Calculated properties

We ran r2SCAN meta-GGA on Sr2NaAuO4 (P4/mmm) and found that its electron effective mass is 0.67 m_e. We ran r2SCAN+D3(BJ) on C₈H₈I₄ (P2₁/c) (+2% uniaxial strain along [010]) and found that its electron effective mass is 1.81 m_e. When CdZnGeSe4 (I-4) (-1.5% biaxial strain in the (001) plane) is calculated with DFT (PBEsol), the electron effective mass is 0.11 m_e. We ran rVV10 on CO₂ (Cmce) (at 1 GPa) and found that its electron effective mass is 0.72 m_e. We ran SG4 on KBa₂BiO₅ (Immm) (-1.5% biaxial strain in the (010) plane, other dimensions held) and found that its electron effective mass is 0.77 m_e. When K₂CdSiTe₄ (Fmm2) is calculated with DFT-LDA, the electron effective mass is 0.48 m_e. We ran DFT (PBEsol) on La₄Ti₃O₁₂ (R3̄) (+3.6% shear strain between [11-20] and [1-100]) and found that its electron effective mass is 1.46 m_e. We ran rVV10 on C₁₀H₄N₂S₂ (P2₁/c) and found that its electron effective mass is 2.40 m_e. When Tl₂PdF₃Br (Amm2) is calculated with r2SCAN meta-GGA, the electron effective mass is 0.94 m_e. We ran HSE06+D3 on CClN (Pmmn) (on the lattice of CBrN) and found that its electron effective mass is 0.75 m_e. We ran HSE06+D3 on C16H16N2S4 (P-1) (at 2 GPa) and found that its electron effective mass is 2.08 m_e. We ran r2SCAN+D3(BJ) on Kr (Fm3̄m) (at 3 GPa) and found that its electron effective mass is 0.38 m_e. Experimentally, Kr (solid, Fm-3m) at ambient pressure has an electron mass of 0.5 m_e (from Wannier series of methyl iodide impurity, impurity absorption spectra). When C₄H₅N₃S (P1̄) is calculated with HSE03+SOC, the electron effective mass is 1.84 m_e. We ran GLLB-SC on SrTa₂O₆ (P3̄1m) (+2.4% biaxial strain in the (10-10) plane, other dimensions held) (remark: doubtful) and found that its electron effective mass is 2.18 m_e. We ran AM05 on monoclinic AlNbO₄ (+0.8% uniaxial strain along [010]) and found that its electron effective mass is 1.24 m_e. We ran DFT-LDA on ZnAt₂ (I4̄2d) (remark: doubtful: it relaxed to a cell whose proportions differ from the given one's by over 8%) and found that its electron effective mass is 0.15 m_e. When CuAlC4N4 (P-43m) is calculated with DFT (PBEsol), the electron effective mass is 2.69 m_e. When Al₆Se₅S (P3m1) (at 1.5 GPa) is calculated with HSE06+D3, the electron effective mass is 0.43 m_e. We ran rVV10 on C₄H₄TlI₃N₂ (P1̄) (-0.75% uniaxial strain along [010]) (remark: doubtful) and found that its electron effective mass is 1.43 m_e. When Mg₃Cd₄Se₇ (R3m) (on the lattice of Mg3Zn4Se7) is calculated with DFT (PBEsol), the electron effective mass is 0.13 m_e. We ran rVV10 on C14H12N2S4 (P-1) (remark: doubtful) and found that its electron effective mass is 1.33 m_e. We ran LAK on SnPtS₄ (Pma2) and found that its electron effective mass is 0.72 m_e. We ran r2SCAN+D4 on LuAlH₆ (R3̄m) (at 4 GPa) (remark: doubtful) and found that its electron effective mass is 0.29 m_e. When Y6ScGaN8 (P2/m) (+1.5% biaxial strain in the (001) plane) is calculated with r2SCAN meta-GGA (remark: doubtful), the electron effective mass is 0.26 m_e.